First-principles data

PET-OMat-S (machine-learned potential) run on holmium oxytelluride [No. 164] finished: volume = 18.9 Å³ per atom